First-principles data

formula & case & method & remark & Schottky barrier height change for electrons relative to the clean interface [eV] \\
\hline
Ga in place of Si at the interface of TiSi(010) on Si(110) & 0.8×10¹⁴ per cm² & r²SCAN & an idealized interface; this method failed its lab check & 0.05 \\
P_Si at the Er$_{3}$Si$_{5}$(0001)/Si(111) interface & 1.3×10¹⁴ per cm² & HSE & a coarse k-mesh; a lone dopant may differ; an idealized interface; the same calculation in r2SCAN failed its lab check & 0.00 \\
Al-doped type-A CoSi$_{2}$/Si(111) interface (Al on Si site) & 1.95×10¹⁴ per cm² & r²SCAN & an idealized interface; this method failed its lab check & -0.07 \\
Ge_Si at the Ti$_{5}$Si$_{3}$(0001)/Si(111) interface & 1.95×10¹⁴ per cm² & r²SCAN & another sort of site lies lower; an idealized interface; this method failed its lab check & -0.02 \\
interstitial fluorine impurity at the interface between Ti(0001) and 4H-SiC(0001) & 0.76×10¹⁴ per cm² & r²SCAN & an idealized interface; this method failed its lab check on Si and Ge & 0.01 \\
Al_Si at the NiSi(212)/Si(001) interface & 1.69×10¹⁴ per cm² & r²SCAN & a nearly equal site gives another shift; an idealized interface; this method failed its lab check & 0.05 \\
substitutional P on the Si site at the Ti$_{3}$SiC$_{2}$(0001)/4H-SiC(0001) interface & 3.05×10¹⁴ per cm² & HSE & carriers limit the shift; an idealized interface; the same calculation in r2SCAN failed its lab check on Si and Ge & -0.66 \\
P impurity on the Si site at the interface between C54-phase TiSi$_{2}$(111) and Si(001) & 1.12×10¹⁴ per cm² & HSE & an idealized interface; the same calculation in r2SCAN failed its lab check & -0.05 \\